DFT results

With PET-OMat-S (machine-learned potential), we obtain for Ca3SSe2 (P-6m2) a stiffness matrix element C44 of 26.71 GPa. With PBEsol, we obtain for a (010) slab of strontium sulphite (P21/m) (d_slab = 7.9 Å) an E_surf of 0.59 J/m2. With r2SCAN+SOC, we obtain for Mo substituting for Nb in Ta4NbN5 (P-6m2) (1 in 4) a substitution energy of 1.72 eV. With LDA, we obtain for Bi on the Mo site (Bi_{Mo}) (site 1 of 2) in molybdenum mononitride (P63/mmc) (1-in-16 replacement) an average DOS within approximately ±0.4 eV of the Fermi level of 0.412 states/eV per atom. Calculations on titanium(IV) carbide (R-3m) ((111) biaxial strain, ε∥ = +3%) with r2SCAN yield an average DOS within approximately ±0.4 eV of the Fermi level of 0.138 states/eV per atom. Calculations on HfZrN2 (P-6m2) with MACE-MPA-0 (machine-learned potential) (remark: without LO-TO splitting) yield a maximum zone-center phonon frequency (no LO-TO splitting) of 605 cm^-1. With PBEsol+SOC, we obtain for a (0001) slab of quartz-type germanium(IV) oxide (d_slab = 5.7 Å) an E_surf of 1.72 J/m2. With PET-OMat-S (machine-learned potential), we obtain for the (110) surface of Pb3S2Se (I4/mmm) (6.0 Å film) an E_surf of 0.09 J/m2.